Computed values

compound & symmetry & case & functional & remark & result \\
\hline
cubic GaAl$_{3}$P$_{4}$ & P$\bar{4}$3m & rhenium substituting for aluminum ($\mathrm{Re_{Al}}$), an ordered alloy & r2SCAN with HSE06 band edges & - & zero phonon line (electron capture at charge +1) 1.36 eV; relaxation energy (electron capture at charge +1) 0.12 eV; emission width at 300 K (electron capture at charge +1) 0.18 eV \\
transition state in the aqueous cleavage of the Si-Si bond of SiH3-SiH3 (a cluster model of silicon) by HF & - & no further explicit waters, etchant at 1 mol/L, direct path with no adduct; at this point: Si-F forms, Si-Si breaks and H transfer & ωB97M-V/SMD//B3LYP-D4 & - & Si-Si Wiberg bond order (bond to the leaving group) 0.43; intrinsic atomic orbital charge on the central Si 0.74 e; intrinsic atomic orbital charge on the leaving Si 0.58 e; Si-F Wiberg bond order (forming bond) 0.13 \\
m-hafnium oxide & - & carbon–sulfur defect pair ($\mathrm{C_{O}}$–$\mathrm{S_{O}}$), charge +1, spin 1/2, on the O site with 3 Hf at a mean 2.08 Å and the O site with 3 Hf at a mean 2.08 Å, about C1 symmetry, nucleus: Hf with 6 O at 2.03 to 2.27 Å, 1 C at 2.25 Å and 1 S at 3.22 Å, 2.25 Å from the atom with the most spin & PBEsol on HSE06 geometries & the isotropic part lacks core polarization & isotropic ¹⁷⁷Hf hyperfine coupling a 23.7 MHz; axial ¹⁷⁷Hf hyperfine coupling b (A∥ = a + 2b) 3.34 MHz \\
SiO$_{2}$(101) (α-cristobalite, 4.9 single silanols/nm²) & - & band of the bend of OH bonded to Hf and Si (one mode per cell) at the reacting site before the step O-HfCl3* + Me2NNH2 → O-HfCl2(NHNMe2)* + HCl (earlier: HfCl4 binds at O-H and loses Cl as HCl), 1.6 nm² cell & r2SCAN+rVV10 & not checked against measurements & infrared intensity (per cell, field normal to the surface) 140 km/mol \\
amorphous indium-gallium oxide (1:1 In:Ga) & - & Ga atom (bonded to 4 O; 3.98 Å from the defect) at an O vacancy (charge +2; the missing O was bonded to 1 In and 2 Ga; nearest metals Ga at 2.2 Å, Ga at 2.3 Å, In at 2.5 Å, Ga at 2.8 Å and Ga at 3.6 Å) & DFT-r2SCAN & not checked against measurements; a learned potential made the glass; without the cell's charged background, about 0.2 eV higher per unit of positive charge; with the core hole its sign may differ & initial-state Ga 1s binding-energy shift (relative to its element's mean in the defect-free film) -0.35 eV; initial-state Ga 1s binding-energy shift (relative to the same atom without the defect) 0.13 eV \\
a-Si$_{3}$N$_{4}$ surface at coverages of 4.3 nm⁻² for NH$_{2}$ and 4.3 nm⁻² for NH & - & etch step (*N)2(*NH)Si(NH2) + HF(g) + H2O(g) → (*N)(*NH)SiF(NH2) + *NH + H2O(g) (HF breaking the Si-N back bond (to *N), with H2O as the proton's relay), at the Si that starts bonded to N at 1.71, N at 1.71, N at 1.81 and N at 1.85 Å, whose 1.81 Å bond breaks, 1.16 nm² cell & transition-state theory on RPBE//r2SCAN+rVV10 & r2SCAN+rVV10 missed its lab check on barriers; a lower path may exist; its edge-sharing tetrahedra may be unusually reactive; one patch of a glass that a learned potential made; one site of one small amorphous model; the surface is metastable, as it has a lower form & log10 of the rate constant of crossing the barrier in s⁻¹ (from the adsorbed state, 25 °C) -12.0; log10 of the rate constant of crossing the barrier in s⁻¹ (from the adsorbed state, 250 °C) -1.4; log10 of the rate constant of crossing the barrier in s⁻¹ (from the adsorbed state, 600 °C) 4.3 \\
amorphous gallium-zinc oxide (5:1 Ga:Zn) & - & Ga atom (bonded to 4 O; 2.48 Å from the defect) at an O vacancy (charge +2; the missing O was bonded to 3 Ga and 1 Zn; nearest metals Zn at 2.3 Å, Ga at 2.4 Å, Ga at 2.5 Å, Ga at 2.6 Å and Ga at 3.2 Å) & HSE06 on r2SCAN geometries & such values missed their lab check; a learned potential made the glass; includes a lasting rearrangement of the glass & quadrupole coupling C_Q of ⁷¹Ga -17.7 MHz \\
RuAl-on-RuAl(110) thermal ALD (Al/Ru-terminated starting surface, RuCl4 pulse then Al(C2H5)3 pulse) & - & doses: 10 Pa for 2 s then 100 Pa for 10 s, with 5 s purges & a mean-field microkinetic model on RPBE//rev-vdW-DF2 (worse than guessing on published processes) & this model missed its lab check; growth from the precursor alone may be false; self-limited growth, off the film's composition, with solid C favoured; the amount may depend on the film's assumed reach & net Al growth per cycle (400 °C) 32 atoms/nm²; net Ru growth per cycle (400 °C) 16 atoms/nm² \\
amorphous InGaZnO$_{4}$ with 6.9 OH groups/nm² & - & surface O atom (bonded to Ga, and to W of the adsorbate; 0.6 Å below the adsorbate-free surface's top heavy atom) beside the adsorbed product of the step O-W(NtBu)2(NMe2)* + H2O → O-W(NtBu)2(OH)* + HNMe2 (earlier: W(NtBu)2(NMe2)2 binds at O-H and loses NMe2 as HNMe2), coverage 0.86 per nm² & r2SCAN ΔSCF on r2SCAN+rVV10 geometries & its lab check passed, but had no case like this; one small patch, and a learned potential made the glass; the surface is metastable, as it has a lower form; the product may have lower forms & core-level O 1s binding energy (from the vacuum level of the adsorbate-free surface, calibrated to one measured line) 535.45 eV; core-level O 1s binding-energy shift (relative to the substrate's own line) 0.90 eV; initial-state part of the O 1s shift (relative to the substrate's own line) 0.72 eV; final-state (screening) part of the O 1s shift (relative to the substrate's own line) 0.18 eV \\
orthorhombic nickel monosilicide & Pnma & MnP-type structure, axes b < a < c, in uniaxial strain normal to (001), lateral lattice held & DFT-PBEsol & the structure may change to another form before the highest stress; not well converged with the k-mesh, so an early peak may not be real; past the first instability in r2SCAN & true tensile stress (at 33% tensile strain) 31.2 GPa; true tensile stress (at 34.3% tensile strain) 32.1 GPa; true tensile stress (at 36% tensile strain) 31.1 GPa; true tensile stress (at 36.8% tensile strain) 30.2 GPa; true tensile stress (at 37.5% tensile strain) 15.4 GPa; true tensile stress (at 39% tensile strain) 16.4 GPa \\
c-indium oxide & - & tungsten–vacancy defect pair ($\mathrm{W_{In}}$–$\mathrm{Va_{In}}$), charge +1, spin 1/2, on the In site with 6 O at a mean 2.18 Å and the In site with 6 O at a mean 2.19 Å, about C1 symmetry, nucleus: In with 6 O at 2.10 to 2.27 Å, 2.22 Å from the atom with the most spin & r2SCAN on HSE06 geometries & this charge is never the stable one; the sign means little, as η is near 1 & quadrupole coupling eQVzz/h of ¹¹⁵In 167 MHz \\
tetragonal niobium phosphide & I4$_{1}$md & isolated [110] nanowire with a diameter of 1.58 nm, made, 58 atoms per repeat, as Nb29P29 & DFT-r2SCAN & partly reconstructed from the ideal cut; magnetic here, unlike the bulk, perhaps spuriously & mean change in bond length on relaxing from the ideal cut -0.3 %; largest distance between nuclei across the wire 15.0 Å \\
the L12 Al3Sc(111) / one sheet of h-BN / L12 Al3Sc(111) junction & - & listed from the bottom up, matched at 3:16:3 surface cells, each crystal's close-packed rows turned from the last one's by 30° then 30°, the two leads aligned, taking the sheet's zigzag rows & r2SCAN+rVV10 & the same calculation in r2SCAN missed its lab check; an idealized interface & work of adhesion (between the h-BN and the upper Al3Sc) 0.34 J/m² \\
orthorhombic silicon carbodiimide nitride & Aea2 & nickel substituting for silicon ($\mathrm{Ni_{Si}}$) & r2SCAN with HSE06 band edges & less sure for a partly filled d or f shell; the host's gap may be too narrow; this method missed its lab check & transition level above valence band (+1/0) 0.57 eV; transition level below conduction band (+1/0) 5.20 eV; transition level above valence band (0/-1) 1.29 eV; transition level below conduction band (0/-1) 4.48 eV; transition level above valence band (-1/-2) 2.98 eV; transition level below conduction band (-1/-2) 2.79 eV \\
the gas-phase reaction CH2CHNCCH2 → CH2CNH + C2H2 & - & - & CCSD(T)//PBE0-D3(BJ) & the same calculation in ωB97M-V missed its lab check on main-group barriers & activation enthalpy at 298 K (one step) 353.6 kJ/mol \\
free-standing (101) slab of tetragonal (P42/nmc) Hf$_{0.5}$Zr$_{0.5}$O$_{2}$ with 6 cation layers & - & indexed on a 3.6 × 3.6 × 5.2 Å cell, Hf and Zr in alternate planes, bare, doped with 1 Si for Hf per 45 Å² cell, dopants in the outermost cation layer & r2SCAN+rVV10 & not checked against measurements; the doped film is only metastable; the k-mesh can miss a band edge & electron affinity (face near the dopants) 3.13 eV \\
orthorhombic Cu$_{3}$Sn & Pmmn & decohesion between adjacent (011) planes, D0a structure, axes b < c < a, cut between atomic planes 0.61 Å apart, with Cu outermost on both sides & DFT-r2SCAN & - & rigid separation energy (at a rigid opening of 0.15 Å) 0.076 J/m²; rigid separation energy (at a rigid opening of 0.3 Å) 0.252 J/m²; rigid separation energy (at a rigid opening of 0.45 Å) 0.477 J/m²; rigid separation energy (at a rigid opening of 0.53 Å) 0.607 J/m²; rigid separation energy (at a rigid opening of 0.6 Å) 0.722 J/m²; rigid separation energy (at a rigid opening of 0.8 Å) 1.046 J/m² \\
Si2N2O on Si(001) & - & N vacancy (charge 0; spin moment 1 μB; 2.7 Å into the amorphous Si2N2O from the interface; nearest its centre are O at 0.7 Å, Si at 1.9 Å and Si at 2.1 Å) in a stack & PBEsol on HSE06 geometries & atoms' shifts narrowly missed their lab check; one small model of the interface; atoms move off their sites & initial-state N 1s binding-energy shift caused by the defect (one atom 2.8 Å from the defect's centre) -0.13 eV; initial-state Si 2p binding-energy shift caused by the defect (one atom 2.9 Å from the defect's centre) -0.25 eV; initial-state N 1s binding-energy shift caused by the defect (one atom 2.9 Å from the defect's centre) -0.12 eV; initial-state N 1s binding-energy shift caused by the defect (one atom 3.1 Å from the defect's centre) -0.09 eV; initial-state O 1s binding-energy shift caused by the defect (one atom 3.1 Å from the defect's centre) -0.23 eV; initial-state N 1s binding-energy shift caused by the defect (one atom 3.2 Å from the defect's centre) -0.26 eV \\
amorphous phase of Zr$_{2}$Al$_{2}$O$_{7}$ & - & reaction Zr-O + H2 → Zr-H + H-O of one molecule with one Zr-O bond, at one 2.17 Å bond picked as typical, with the attacked Zr bonded to 7 O, and the leaving O to 1 Al and 2 Zr at angles of 97° and 107° to the bond & r2SCAN+rVV10 & a learned potential made the glass; the attacked bond doesn't fully break & theoretical gap of the cell at Γ (at the transition state) 3.56 eV; theoretical gap of the cell at Γ (in the product) 3.49 eV \\
pristine platinum (111) substrate & - & Cl atom (in BCl2; bonded to B, and to Pt of the surface) of the adsorbed product of the step BCl3 → BCl2* + Cl*, coverage 0.94 per nm² & r2SCAN+rVV10 & the program warned about the relaxation's electronic state; the product may have lower forms & bond length Cl-B 1.88 Å; bond length Cl-Pt (to the surface) 2.51 Å; height above the adsorbate-free surface's top heavy atom 2.5 Å \\
polar Pca2₁ phase of ZrO$_{2}$ with 6.25 cat.% Al and 6.25 cat.% Ta & - & (001) film at -2% biaxial strain, one quasi-random Zr28Al2Ta2O64 cell, uniform polarization reversal with the polar and spacer layers swapping roles & r2SCAN+rVV10 & - & mean travel of the anions relative to the cations 0.556 Å; effective charge of an anion over its travel -2.05 e \\
sapphire (alumina) & - & carbon–lanthanum defect pair ($\mathrm{C_{Al}}$–$\mathrm{La_{Al}}$), charge 0, spin 1/2, about C1 symmetry, nucleus: O with 1 C at 1.42 Å and 3 Al at 1.90 to 2.11 Å, 1.42 Å from the atom with the most spin & PBEsol on HSE06 geometries & - & isotropic ¹⁷O hyperfine coupling a -35.1 MHz; axial ¹⁷O hyperfine coupling b (A∥ = a + 2b) -10.1 MHz; quadrupole coupling eQVzz/h of ¹⁷O -7.16 MHz; net spin on the atom (in its Voronoi cell) 0.056 electrons \\
Ga$_{2}$O$_{3}$ (amorphous) & - & O atom (bonded to 3 Ga; 3.99 Å from the defect) at an O vacancy holding one H (charge +1; as H on metal; the missing O was bonded to 3 Ga; nearest metals Ga at 1.7 Å, Ga at 1.9 Å, Ga at 2.3 Å, Ga at 3.0 Å and Ga at 3.7 Å) & DFT-r2SCAN & such values missed their lab check; a learned potential made the glass & quadrupole coupling C_Q of ¹⁷O 4.13 MHz; field-gradient asymmetry η 0.44 \\
HfZrO4 & Cmmm & Rh on Hf's site, with the pure elements as reservoirs & r2SCAN with HSE06 band edges & not checked against measurements & formation energy with Fermi level in mid gap 8.85 eV; most stable charge with Fermi level in mid gap -1 e \\